Calculated properties

| Crystal | Space group | Case | Method | Remark | Result |
|---|---|---|---|---|---|
| Tm3Fe11B4 | P6/mmm, no. 191 | - | GGA-PBE | - | atomic volume 12.1 A^3/atom |
| Zn6SSe5 | P3m1, no. 156 | - | AM05 | - | elastic constant C13 47.92 GPa; elastic constant C33 126.7 GPa; elastic constant C44 21.47 GPa; Poisson's ratio (Voigt–Reuss–Hill average) 0.342; aggregate compressional wave velocity V_P 4.526 km/s; aggregate shear-wave velocity V_S 2.217 km/s |
| In2BP3 | P3m1, no. 156 | - | MACE-MPA-0 (machine-learned potential) | - | B_0 71 GPa |
| AlIn2GaAs4 | P-42m, no. 111 | -0.8% uniaxial strain parallel to [001] | GGA-PBEsol | doubtful: the gap is so narrow that the bands may be inverted | m_h* (harmonic average over directions) 0.055 m_0 |